DFT results

NaGaSnS₄ (space group No. 82) by RS-DDH => theoretical band gap 3.97 eV
beta-PbO₂, +1.5% uniaxial strain along [100], other dimensions held by LDA => theoretical band gap 0.00 eV; vs lab value: unstrained PbO2 (β, P42/mnm): optical gap 1.7 eV
ClF (space group No. 14), at 6 GPa by EV93 => theoretical band gap 2.30 eV
PoAlGaSe4 (space group I-4) by DSH => theoretical band gap 2.39 eV
HgBe₃Se₄ (space group No. 215) by mBJ => theoretical band gap 2.38 eV
ZnGeSe₃ (space group No. 148) by HSEsol => theoretical band gap 0.51 eV
Al2CO (space group R-3m) by TPSS => theoretical band gap 0.76 eV
Cd₄Se₃S (space group No. 215) by HSE06 => theoretical band gap 1.61 eV
WRu₃Si₄ (space group No. 146), on the lattice of WRu3Ge4 by HSE06 => theoretical band gap 0.00 eV
MgYPt4 (space group F-43m) by PBEsol+SOC => theoretical band gap 0.00 eV
AsSeF (space group No. 11) by r2SCAN => theoretical band gap 1.88 eV
MgZnSe₂ (space group No. 160) by LDA => theoretical band gap 1.43 eV